Calculated properties

Si in place of one Ru atom 4.2 Å below the Ru/Si-terminated CsCl-type RuSi(110) surface by r2SCAN+rVV10 on rescaled rev-vdW-DF2 geometries (remark: the same calculation in rev-vdW-DF2 missed its lab check on pure metals) -> formation energy of substitutional Si on the Ru site (referenced to the elemental solids) 3.84 eV
Ru at the Σ5 (210)[001] symmetric tilt grain boundary of Ir (fcc), GB solute coverage = 1.21 atoms nm⁻² by GGA-PBEsol (remark: the same calculation in r2SCAN missed its lab check; the solute's site lies off the boundary plane) -> most negative segregation energy among the sites, from the most stable site in bulk Ir (negative = attractive) -0.01 eV
CH₃NCH₂(ads) → CH₃NCH(ads) + H(ads) on the Cu(111) surface by harmonic transition-state theory on rev-vdW-DF2 (remark: this method missed its lab check on barriers) -> log10(kf/s⁻¹) at 200 °C 2.8, log10(kf/s⁻¹) at 300 °C 4.5, log10(kf/s⁻¹) at 400 °C 5.7, log₁₀(k_−1/s⁻¹), reverse step, per site with θ = 1 for each reacting adsorbate, T = 300 °C 6.9, base-10 logarithm of the reactive sticking coefficient at 300 °C -5.7
dried a-SiO₂ with strained, exposed Si atoms and 1.4 free OH groups per nm², C atom (bonded to 3 H and S) of intact adsorbed MeSO3H, surface coverage 0.69 nm⁻² by r2SCAN ΔSCF on r2SCAN+rVV10 geometries (remark: its lab check passed, but had no case like this; one small patch, and a learned potential made the glass; the surface is metastable, as it has a lower form; at best metastable, as a reacted form is lower) -> C 1s BE (vs. E_vac of the adsorbate-free surface, one-point calibration to experiment) 292.23 eV
gas-phase dissociative ionization e⁻ + Si(nPr)(OMe)3 → Si(OMe)3 + nPr⁺ (rearranged) + 2 e⁻ by ωB97M-V//ωB97X-D3(BJ) (remark: not checked against measurements) -> 0 K thermochemical limit for the reaction 11.16 eV
o-HfO₂ (Pca2₁), O interstitial, charge +1, spin 1/2, about C1 symmetry, nucleus: O with 3 Hf at 2.06 to 2.15 Å, 2.55 Å from the atom with the most spin by r2SCAN on HSE06 geometries (remark: this charge is never the stable one; the electron may be partly the host's own) -> nuclear quadrupole coupling constant of ¹⁷O 2.37 MHz, Voronoi spin population of the atom 0.046 electrons
amorphous InGaZnO4 (cooled at 3 K/ps), O atom (bonded to 2 In and 1 Ga; 3.07 Å from the defect) at interstitial H (charge -1; as H on metal; nearest metals Ga at 1.7 Å, Zn at 1.9 Å, Ga at 2.4 Å, Ga at 2.6 Å and Ga at 3.2 Å) by r2SCAN meta-GGA (remark: such values missed their lab check; a learned potential made the glass; usually not the lowest form at this charge) -> C_Q (e²qQ/h) of ¹⁷O 5.36 MHz, asymmetry parameter of the nuclear quadrupole interaction 0.32
antiparallel bilayer ZrSe₂ with AbC AcB stacking, under -4% biaxial strain, stacking listed bottom to top, anions in uppercase by rev-vdW-DF2 with spin-orbit coupling (remark: not checked against measurements; rough, as the gap is nearly or fully closed; a negative gap means that bands overlap) -> calculated energy band gap -0.36 eV
Ru (0001), bare, reaction AlMe2(OiPr) → AlMe(OiPr)* + Me* (AlMe2(OiPr) = isopropoxodimethylaluminium) at a full inhibitor layer of bis(dimethylamino)dimethylsilane (bound by SiMe2(NMe2)2 → SiC6H17N2* + ½ H2; 1.9 per nm²), less one molecule per cell,, 1.57 nm² periodic slab, gas held at 10 Pa by transition-state theory on r2SCAN+rVV10 (remark: not checked against measurements; from a constrained structure, not a true saddle; with estimated vibrations) -> kB T² d ln k/dT for the reaction from the adsorbed state at 250 °C 0.07 eV, log10 of the pre-exponential factor for the reaction from the adsorbed state in s⁻¹ at 250 °C 13.1, log10(k/s⁻¹) from the adsorbed state at 250 °C 12.4, log10(k_rev/s⁻¹) at 250 °C 12.1, log10 of the one-way (forward) rate per site in s⁻¹ at 250 °C, with no reverse reaction 4.3
(110) surface of molybdenum with a 2×1 superstructure of oxygen in threefold hollows at half-monolayer coverage, C atom (bonded to O and Ru, and to 2 Mo of the surface) of intact adsorbed tricarbonyl(2,3-dimethylbutadiene)ruthenium, surface coverage 0.89 nm⁻² by r2SCAN ΔSCF on r2SCAN+rVV10 geometries (remark: its lab check passed, but had no case like this; at best metastable, as a reacted form is lower) -> C 1s core-level binding energy relative to EF (calibrated against one experimental peak) 284.68 eV
SrPtGe (P213), r2SCAN structure by HSE06 + Boltzmann transport with a constant mean free path (remark: not checked against measurements) -> orbital contribution to the transverse MR ratio (3-axis avg., B·λ = 100 T·nm) 1.1 %, orbital contribution to the transverse MR ratio (3-axis avg., B·λ = 1000 T·nm) 45 %, longitudinal orbital MR ratio [ρ(B) − ρ(0)]/ρ(0) at Bℓ = 100 T nm, three-axis mean 0.58 %, longitudinal orbital MR ratio [ρ(B) − ρ(0)]/ρ(0) at Bℓ = 1000 T nm, three-axis mean 11 %
gaseous MoOCl(NEt2)⁻, anion of: chloro(diethylamido)oxomolybdenum by ωB97M-V//ωB97X-D3(BJ) -> ground-state 2S + 1 value 2
(001)-oriented polar orthorhombic HfO₂ (space group Pca2_1) between short-circuited (111)-oriented aluminum electrodes, film: 8 cation layers, single domain, electrodes: FCC Al strained to film, interfaces: abrupt, polarization reference: cubic fluorite by RPBE on r2SCAN+rVV10 geometries (remark: not checked against measurements; the electrode is strained by up to 7.3%) -> out-of-plane electric field E_film (negative if opposed to the polarization P) 0.2 MV/cm
dissociative attachment of a free electron to SiHBrI₂ (gas phase, products SiHBrI⁻ and I) by B2GP-PLYP-D3(BJ)//ωB97X-D3(BJ) (remark: not checked against measurements) -> 0 K thermochemical limit for the reaction 0.41 eV
gaseous Ag(C2H4), name: (ethylene)silver by binary-encounter-Bethe (BEB) theory on Hartree-Fock orbitals with an ωB97M-V threshold (remark: not checked against measurements; Hartree-Fock's electronic state may differ from DFT's) -> Maxwellian electron-impact ionization rate coefficient at Te = 2 eV 1.6e-15 m³/s, Maxwellian electron-impact ionization rate coefficient at Te = 3 eV 6.4e-15 m³/s, Maxwellian electron-impact ionization rate coefficient at Te = 5 eV 2.4e-14 m³/s, Maxwellian electron-impact ionization rate coefficient at Te = 10 eV 9e-14 m³/s
gaseous CF2Br2, name: dibromodifluoromethane by binary-encounter-Bethe (BEB) theory on Hartree-Fock orbitals with an ωB97M-V threshold (remark: not checked against measurements) -> total electron impact ionisation cross-section at 100 eV 10.1 Å², total electron impact ionisation cross-section at 200 eV 8.28 Å², total electron impact ionisation cross-section at 500 eV 5.01 Å², total electron impact ionisation cross-section at 1000 eV 3.08 Å²
monoclinic (P21/c) ZrO₂ with Y on 6.25% and Ce on 3.12% of cation sites and compensating vacancies on 1.56% of O sites, no applied stress, one SQS realization with cell contents Zr₂₉Y₂CeO₆₃ by r2SCAN+rVV10 -> density 5.803 g/cm3, effective polar phonon frequency 337 cm^-1
stack of MoS2, WS2 and WS2 (bottom to top) in AbA BaB CbC stacking, stacking sequence read from the bottom up, capital letters denote anions, lattice-matched by strain by optB86b-vdW (remark: not checked against measurements) -> VBM relative to the vacuum level above -5.383 eV, conduction-band minimum (CBM) measured from the upper-surface vacuum level -4.286 eV
β-Si₃N₄(0001) with 6.0 OH/nm² and 6.0 NH/nm², reaction N-H* + Hf(NMe2)4 → N-Hf(NMe2)3* + HNMe2 (Hf(NMe2)4 = tetrakis(dimethylamido)hafnium) at a full inhibitor layer of bis(dimethylamino)dimethylsilane (bound by SiMe2(NMe2)2 + H* → SiC4H12N* + C2H7N; 2.0 per nm²), 1.50 nm² periodic slab, gas held at 10 Pa by transition-state theory on ωB97M-V//r2SCAN+rVV10 (remark: not checked against measurements; a surface atom is drawn up, over an unknown barrier; from a constrained structure, not a true saddle; other bonds change too; the final products' energy is unknown; the slab has a lower form; with estimated vibrations) -> log10 of the net rate per site in s⁻¹ at 150 °C, ignoring competing reactions -55.2, log10 of the net rate per site in s⁻¹ at 250 °C, ignoring competing reactions -45.2, log10 of the net rate per site in s⁻¹ at 350 °C, ignoring competing reactions -38.4
aqueous oxidation of the Si-Si bond of Si(OH)-Si across the dimer of a nine-atom cage cut from Si(100) and capped with H (a cluster model of silicon) by peracetic acid, 3 additional explicit water molecules, 1 M etchant, stepwise oxidation by ωB97M-V/C-PCM//B3LYP-D4 (remark: this method missed its lab check) -> ΔG‡ at 25 °C (maximum rise in G from the reactants or any prior minimum) 87.6 kJ mol⁻¹, base-10 logarithm of the per-bond Eyring rate in s⁻¹ at 25 °C and an etchant concentration of 1 mol L⁻¹ -2.5
SiHCl3 adsorbed on Si-terminated NiSi2(111) by rev-vdW-DF2 -> adsorbate Cl–Si bond length 2.05 angstrom, adsorbate Si–H bond length 1.48 angstrom
NO on the TiN(111) surface passivated by a complete layer of NH where the next N layer would be, molecularly adsorbed at 1.08 per nm² by vdW-DF2 (remark: an idealized termination; a bond of the surface opens) -> min. d(N–Ti), adsorbate N to surface Ti 1.95 angstrom
Si (Fd3̄m), pulled along [100] under a steady isostatic pressure of 4 GPa, otherwise free to deform, stress and strain zeroed after pressurization by r2SCAN meta-GGA -> true stress σ at a tensile strain of 15% 22.9 GPa, true stress σ at a tensile strain of 17.5% 26.4 GPa, true stress σ at a tensile strain of 20% 29.5 GPa, true stress σ at a tensile strain of 22.5% 31.7 GPa, true stress σ at a tensile strain of 25% 32.7 GPa, true stress σ at a tensile strain of 27.5% 32.1 GPa
N on O's site in amorphous In-Ga oxide (In:Ga = 1:5), at an O site originally bonded to Ga at 1.87 Å, Ga at 1.94 Å, In at 2.16 Å by HSE06 (relaxed in HSE06) (remark: a learned potential made the glass; not checked against measurements, and a related check on crystals missed; the RPA puts such levels lower in energy; one site in one model; includes a lasting rearrangement of the glass) -> (+/-) CTL below the CBM 1.47 eV